## SnBiSbTe4, ultrathin sheet, in-plane εxx = εyy = +1.5%
DFT-PBE results
CBM depth below vacuum: 4.59 eV